Calculations on the (100) facet of Sr2Cu3O5 (Cmmm) (7.8 Å thick) with HISS (remark: doubtful: it includes the strain energy of another functional's geometry) yield a surface energy of 0.9 J/m2.
Calculations on ZnCd7SeTe7 (Pmm2) with HSE06 hybrid DFT yield an onset of the high-absorption region (α ≥ 10/μm) of 2.811 eV, a reflectance R at λ = 589 nm of 24.06 %, an optical constant n at 589 nm of 2.905 and an optical constant n at 193 nm of 2.042.
With v2-sregTM, we obtain for MgV4AlC2 (P-6m2) a D(E) averaged from about 0.4 eV below to about 0.4 eV above EF of 0.636 states/eV per atom.
Calculations on CsRbNiBi2 (Cmcm) with GGA-PBEsol yield an E_form of -0.2 eV per atom.
With BLYP, we obtain for the (11-20) facet of Pt2Zn4AlSi (P-6m2) (4.2 Å thick) a D(E) averaged from about 0.2 eV below to about 0.2 eV above EF of 0.418 states/eV per atom.
With GGA-PBEsol, we obtain for a Sc atom occupying a Nb lattice site (ScNb) (6-fold site) in Nb3Si2 (P4/mbm) (1 in every 18 substituted) a substitution energy of -0.5 eV.
Calculations on ScInO (R-3m) with r2SCAN meta-GGA yield an a of 3.456 Å, a lattice parameter c of 30.69 Å, a crystal density of 5.517 g/cm3, an average nearest-neighbor distance ⟨dNN⟩ of 2.405 Å and a minimum interatomic distance of 2.055 Å.
With GGA-PBEsol, we obtain for a (100) surface slab of SnTe5 (~11 Å thick, outermost Te replaced by Se) a D(E) averaged from about 0.2 eV below to about 0.2 eV above EF of 0.579 states/eV per atom.